First-principles data

## FeTaSe4 [P-6m2]
DFT-PBE results
net moment: 0.3 μB/atom

## CuAu-I ordered InGaAs2 [P-4m2]
DFT-PBE results
volume: 27 Å³/atom

## Zn₃SSeTe [No. 156]
MACE-MPA-0 (machine-learned potential) results
volume: 24 Å³/atom

## Hf2ZrGeSi2N8 [C2], +2% uniaxial strain along [010]
vdW-DF-cx results
remark: doubtful
hole mass (harmonic mean over directions): 2.162 m_e